DFT results

Crystal & Symmetry & System & Method & Remark & Result \\
\hline
ScAuGa & No. 186 & (11-20) slab, 4.4 Å thin film & r²SCAN & - & electronic density of states near the Fermi level (within about 0.2 eV) 0.831 states/eV per atom \\
rock-salt CsCl & Fm-3m & (001) surface, 6.9 Å film & GGA-PBE & doubtful: it includes the strain energy of another functional's geometry & E$_{surf}$ 0.07 J/m2 \\